First-principles data

| formula | system | functional | remark | result | observed |
|---|---|---|---|---|---|
| La5Si3 on Si(001), with segregated Sn | - | r2SCAN with HSE06 band edges | this method failed its lab check | electron barrier 0.29 eV; hole barrier 0.83 eV | - |
| tetragonal YSi2 (101) on top of trigonal Li2CeP2 (10-11) | - | r2SCAN+rVV10 with HSE06 band edges | this method failed a lab check: a barrier's change between two metals on one substrate | electron barrier 0.38 eV; hole barrier 1.06 eV | - |
| NiSi(101) film on Si(111) substrate, Hf on the Ni site at the interface | 1.95 x 10^14 cm^-2 | r²SCAN | another sort of site lies lower; a lone dopant may differ; an idealized interface; this method failed its lab check | electron barrier 0.49 eV; hole barrier 0.29 eV | - |
| P63/mmc Ti2AlN(0001) on R-3m B6O(10-11) | - | r2SCAN+rVV10 with HSE06 band edges | this method failed a lab check: a barrier's change between two metals on one substrate | electron barrier 0.21 eV; hole barrier 2.60 eV | - |
| Ni on an AlSb (110) substrate | - | r2SCAN with HSE06 band edges | this method failed a lab check: a barrier's change between two contacts on one III–V crystal; this method failed a lab check: a barrier's change between two nitrides or other such compounds on Si or Ge | electron barrier 0.92 eV; hole barrier 0.65 eV | - |
| Zn on an O-terminated diamond (110) substrate | - | r2SCAN with HSE06 band edges | this method failed its lab check | electron barrier 3.69 eV; hole barrier 1.60 eV | - |
| orthorhombic Cu3Sn (100) on top of rhombohedral RbErS2 (10-14) | - | r2SCAN+rVV10 with HSE06 band edges | this method failed a lab check: a barrier's change between two metals on one substrate; 4f levels left out | electron barrier 1.14 eV; hole barrier 2.03 eV | - |
| orthorhombic Pd3Te2 (010) on top of tetragonal ZnGeAs2 (110) | - | r2SCAN+rVV10 with HSE06 band edges | this method failed a lab check: a barrier's change between two metals on one substrate | electron barrier 0.68 eV; hole barrier 0.34 eV | - |
| Fe (110)/LiTaO3 (10−10) (lithium niobate type) | - | r2SCAN+rVV10 with HSE06 band edges | - | electron barrier 1.11 eV | - |
| Pd5In3 on a diamond (111) substrate | - | r2SCAN with HSE06 band edges | this method failed its lab check | electron barrier 3.97 eV; hole barrier 1.33 eV | - |
| Ag(001) on YF3(111) (β-YF3 structure) | - | r2SCAN+rVV10 with HSE06 band edges | - | electron barrier 3.95 eV | - |
| α-FeSi2 on an InGaAs2 (110) substrate | - | r2SCAN with HSE06 band edges | this method failed a lab check: a barrier's change between two contacts on one III–V crystal; this method failed a lab check: a barrier's change between two nitrides or other such compounds on Si or Ge | electron barrier 0.06 eV; hole barrier 0.46 eV | - |
| hexagonal La (0001) on top of cubic CaTe (100) | - | r2SCAN+rVV10 with HSE06 band edges | this method failed a lab check: a barrier's change between two metals on one substrate | electron barrier 0.13 eV; hole barrier 1.90 eV | - |
| I4/mmm Pt2Si(112) on Cmc21 BaMgF4(010) | - | r2SCAN+rVV10 with HSE06 band edges | this method failed a lab check: a barrier's change between two metals on one substrate | electron barrier 3.26 eV; hole barrier 6.21 eV | - |
| ZrCr2 on AlGaAs2(110) | - | r2SCAN with HSE06 band edges | this method failed its lab check | electron barrier 0.72 eV; hole barrier 1.02 eV | - |
| monolayer SnS2 on PtTe | - | r2SCAN+rVV10 with HSE06 band edges | this method failed a lab check: a barrier's change between two contacts, against spectra | electron barrier 0.258 eV; hole barrier 2.205 eV | - |
| hexagonal TaB2 (10-11) on top of rhombohedral Ag3AsSe3 (11-20) | - | r2SCAN+rVV10 with HSE06 band edges | this method failed a lab check: a barrier's change between two metals on one substrate | electron barrier 1.08 eV; hole barrier 0.27 eV | - |
| amorphous Ga0.8Hf0.2O1.6 on GaN | - | r2SCAN with hybrid band edges | a learned potential made the glass; this method failed a lab check: barrier for electrons | electron barrier 0.799 eV | - |
| Pm-3m NiAl(110) on P3121 GeO2(10-11) | - | r2SCAN+rVV10 with HSE06 band edges | this method failed a lab check: a barrier's change between two metals on one substrate | electron barrier 0.69 eV; hole barrier 4.74 eV | - |
| a-Ga0.6Nb0.4O1.9 deposited on 4H-SiC | - | r2SCAN with hybrid band edges | a learned potential made the glass; this method failed a lab check: barrier for electrons | electron barrier -0.005 eV | - |
| monolayer MoSi2N4 on Pd(110) | - | r2SCAN+rVV10 with HSE06 band edges | this method failed a lab check: a barrier's change between two contacts, against spectra | electron barrier 0.45 eV; hole barrier 1.927 eV | - |
| Sr on a Si (001) substrate | - | r2SCAN with HSE06 band edges | - | electron barrier 0.14 eV; hole barrier 0.98 eV | - |
| BeCu on a Ge (111) substrate | - | r2SCAN with HSE06 band edges | this method failed its lab check | electron barrier 0.65 eV; hole barrier 0.01 eV | - |
| W2B on a Ga2AsSb (001) substrate | - | r2SCAN with HSE06 band edges | this method failed its lab check | electron barrier 0.22 eV; hole barrier 0.19 eV | - |
| VPd2 on a SiGe (110) substrate | - | r2SCAN with HSE06 band edges | this method failed its lab check | electron barrier 0.77 eV; hole barrier 0.26 eV | - |
| Al_Si substitutional impurity at the NiSi(101)∥Si(111) interface | 1.95 x 10^14 cm^-2 | HSE06 | an idealized interface; the same calculation in r2SCAN failed its lab check | electron barrier 0.55 eV; hole barrier 0.61 eV | - |
| Ag (111)/NaTaO3 (120) (orthorhombic perovskite type) | - | r2SCAN+rVV10 with HSE06 band edges | - | electron barrier 0.10 eV | - |
| TaRh3 on a GaN (10-10) substrate | - | r2SCAN with HSE06 band edges | this method failed its lab check | electron barrier 0.93 eV; hole barrier 2.23 eV | - |
| a-Al0.9Zr0.1O1.13N0.28 deposited on GaN | - | r2SCAN with hybrid band edges | a learned potential made the glass; this method failed a lab check: barrier for electrons | electron barrier 2.04 eV | - |
| monoclinic Ni3Sn4 (001) on top of cubic Mg3NF3 (100) | - | r2SCAN+rVV10 with HSE06 band edges | this method failed a lab check: a barrier's change between two metals on one substrate | electron barrier 2.53 eV; hole barrier 2.95 eV | - |
| P-Ti3AlC (111) on top of orthorhombic CsS (010) | - | r2SCAN+rVV10 with HSE06 band edges | this method failed a lab check: a barrier's change between two metals on one substrate | electron barrier 2.24 eV; hole barrier 0.46 eV | - |
| TiN on a Ge (111) substrate | - | r2SCAN with HSE06 band edges | this method failed its lab check | electron barrier 0.67 eV; hole barrier -0.02 eV | TiN on Ge: Schottky barrier for electrons = 0.18 eV (n-type, sputtered, annealed at 350 C, 1 nm Ti-Ge-N interlayer), Schottky barrier for holes = 0.5 eV (p-type, sputtered, annealed at 350 C, 1 nm Ti-Ge-N interlayer) |